Simulation summary

- PbSi3C2Ge2 in P-4m2: GFN1-xTB (tight binding) calculated Eg 0.0 eV
- MnSeO4 in Cmcm, -2.25% equibiaxial strain in (001): DFT-r2SCAN largest O–ligand distance in the first coordination shell 1.674 Å, relative change in the (001) interplanar spacing 2.585 %